Computed values

GGA-PBEsol gives GaAsO4 (#12) a formation energy of -1.5 eV/atom. When GaAsO4 (P3121) is measured, the formation enthalpy is -240.6 kcal/mol (298 K).
DFT-LDA gives VMoS2Te2 (#160) (remark: doubtful: it includes the strain energy of another functional's geometry) a formation energy of -0.7 eV/atom.